{"compound": "α-cristobalite SiO₂(101) surface with 4.9 single silanol groups per nm²", "system": "adsorbed product of the step O-SiMe2(NMe2)* + H → O-SiMe(NMe2)* + CH4 (earlier: SiMe2(NMe2)2 binds at O-H and loses NMe2 as HNMe2), adsorbate coverage of 0.61 per nm²", "method": "r2SCAN on r2SCAN+rVV10 geometries", "remark": "the product may have lower forms", "shift of the vacuum level by the adsorbate (relative to the adsorbate-free surface) [eV]": -0.47}